GGA-PBEsol run on Mg2MnSe3(100) surface (Imm2, no. 44), 8.4 Å film (remark: not the ground state) finished: ionization potential (IP) = 5.37 eV
PBEsol+D3(BJ) run on SrCaGe (P4/nmm), (100) surface, 22.0 Å film finished: ionization potential (IP) = 2.86 eV